Simulation summary

Calculations on an O atom (bonded to 2 In and 1 Ga; 3.12 Å from the defect) at an O vacancy (charge 0; the missing O was bonded to 2 In, 1 Ga and 1 Zn; nearest metals Zn at 1.8 Å, In at 1.9 Å, In at 2.7 Å, Ga at 3.3 Å and Ga at 3.5 Å) in amorphous InGaZnO4 (cooled at 270 K/ps) with LAK on r2SCAN geometries (remark: such values missed their lab check; a learned potential made the glass; includes a lasting rearrangement of the glass) yield a quadrupole coupling C_Q of ¹⁷O of 5.67 MHz.

Calculations on an O atom (bonded to 3 In and 1 Zn; 3.58 Å from the defect) at an O vacancy holding one H (charge -1; as H on metal; the missing O was bonded to 3 In and 1 Zn; nearest metals Zn at 1.7 Å, In at 2.1 Å, In at 2.4 Å, In at 2.5 Å and In at 3.5 Å) in amorphous In-Ga-Zn oxide (In:Ga:Zn = 3:1:2) with LAK on r2SCAN geometries (remark: such values missed their lab check; a learned potential made the glass; it may ionize in a larger cell; metals trap two of the electrons, and in HSE06 such forms are almost never as stable as charge +1; the sign means little, as η is near 1) yield a quadrupole coupling C_Q of ¹⁷O of 1.24 MHz.

Calculations on an O atom (bonded to 1 In, 1 Ga and 1 Zn; 3.50 Å from the defect) at an O vacancy (charge 0; the missing O was bonded to 4 Zn; nearest metals Zn at 1.5 Å, Zn at 1.8 Å, Zn at 1.9 Å, Zn at 2.8 Å and Zn at 3.3 Å) in a-In–Ga–Zn–O with cation ratio In:Ga:Zn = 1:1:4 with r2SCAN meta-GGA (remark: such values missed their lab check; a learned potential made the glass; the sign means little, as η is near 1) yield a quadrupole coupling C_Q of ¹⁷O of 4.16 MHz and a field-gradient asymmetry η of 1.